{"formula": "TiWTc", "sg": "Cmcm, No. 63", "case": "(0 2 1) surface", "xc": "r²SCAN", "surface energy per unit area [J m⁻²]": 3.39}